Calculated properties

cesium cadmium arsenide CsCdAs, film, in (100) orientation,, around 9 Å in thickness, indices relative to the ordered structure's axes / HSE06 / electron affinity 2.16 eV
InSiS3 (C2/m), sheet, 1 layer / r²SCAN+D3(BJ) / electron affinity 4.29 eV
titanium manganese oxide TiMnO₄ (P2/c), (0 0 1) surface, 9.7 Å thick film / r2SCAN (remark: not the ground state) / electron affinity 5.84 eV
rubidium magnesium chromium fluoride RbMgCrF₆ (P312), (112̄0) surface, 7.8 Å thick film / HSE06 / electron affinity 3.68 eV
strontium tin sulfide SrSnS₂ (Pmn2₁), (1 0 0) surface, 10.4 Å thick film / PBEsol / electron affinity 3.30 eV
BiInSb₂Te₆ (Pm), freestanding sheet, N = 2 layers / LDA (remark: doubtful) / electron affinity 4.84 eV
chromium palladium oxide CrPd₂O₆, freestanding sheet / HSE06 / electron affinity 7.35 eV
CdZn₃Se₂Te₂ (112̄0) (R3m), 10.5 Å thick film / HSE06 / electron affinity 3.61 eV
calcium titanium antimonide CaTiSb₂ (R3m), (112̄0) surface, 8.1 Å thick film / MGGAC / electron affinity 3.91 eV
2H-cadmium(II) iodide (P3̄m1), freestanding sheet, N = 3 layers / rev-vdW-DF2 / electron affinity 4.19 eV
CoPbO6At (P312), (11-20) surface, 5.2 Å film / r2SCAN / electron affinity 5.50 eV
Ag2Au2AsF (Fdd2), (010) surface, 7.1 Å film / HSE06 / electron affinity 5.18 eV
magnesium lanthanum vanadium oxide MgLa₂VO₆ (R3̄), (112̄0) surface, 5.5 Å thick film / HISS (remark: doubtful: this k-mesh is coarse for a metal) / electron affinity 1.72 eV
calcium gold nitride Ca₂AuN (Cmcm), (1 1 0) surface, 6.8 Å thick film / r²SCAN+D4 / electron affinity 2.28 eV
Rb₃AuSn₄ intermetallic (Pmmn), (1 0 0) surface, 7.1 Å thick film / HSE06 / electron affinity 1.89 eV
zinc bismuth oxide ZnBi₂O₆ (P3̄1m), (112̄0) surface, 10.9 Å thick film / HSE06 / electron affinity 6.87 eV
lead cadmium sulfide Pb₄CdS₅ (I4/m), (1 0 0) surface, 9.2 Å thick film / r2SCAN / electron affinity 3.25 eV
Ba2HfO4 (I4/mmm), (001) surface, 20.0 Å film / revTPSS / electron affinity 0.71 eV
Sn₄GeSe₁₀ (C2/m), freestanding sheet, 1-layer-thick film / rVV10 / electron affinity 5.67 eV
nickel platinum fluoride Ni₂PtF₈ (C2/m), (0 0 1) surface, 4.2 Å thick film / LDA+U (remark: not the ground state) / electron affinity 5.75 eV
MgAc2O4 (I4/mmm), (100) surface, 9.8 Å film / r2SCAN / electron affinity 1.37 eV
strontium gold tin sulfide SrAu₂SnS₄ (I222), (0 1 0) surface, 7.6 Å thick film / PBEsol+D3 / electron affinity 4.03 eV
Bi2STeI2, Br substituting for I (site 2 of 2) in a sheet, 1 in 12 / r2SCAN (remark: doubtful) / electron affinity 4.68 eV
Nb₃AsP₂ (0 1 0) (Fdd2), 7.1 Å thick film / HSE06 / electron affinity 4.02 eV
cesium thallium antimonide Cs₂TlSb (Imm2), (1 0 0) surface, 9.2 Å thick film / PBEsol / electron affinity 1.23 eV
magnesium hafnium arsenide MgHfAs₂, film, in (112̄0) orientation,, thickness t ≈ 8 Å (ordered-cell indices), P substitution at the outermost As sites / HSE06 / electron affinity 3.93 eV
indium bismuth oxide In₂BiO₅ (C2/c), (1 1 0) surface, 10.0 Å thick film / PBEsol (remark: doubtful: the cells may differ in a second way, such as a distortion that only some of them made, so their differences needn't come from the stated change) / electron affinity 5.58 eV
sodium gallium germanide Na₅GaGe₂ (P2₁/m), (1 0 0) surface, 11.1 Å thick film / HISS / electron affinity 2.36 eV
SrFeO₆I (112̄0) (P312), 10.4 Å thick film / r²SCAN+rVV10 (remark: not the ground state) / electron affinity 5.10 eV
Pt₄S₃Se₅ (Pm), freestanding sheet, N = 2 layers / vdW-DF-cx (remark: doubtful) / electron affinity 4.64 eV
hafnium tungsten titanium oxide Hf₂WTiO₈ (Cmm2), (1 0 0) surface, 10.0 Å thick film / HSE06 (remark: doubtful) / electron affinity 4.07 eV
SnSe5 (C2/m), sheet, 1 layer / HSE06+D3 / electron affinity 5.00 eV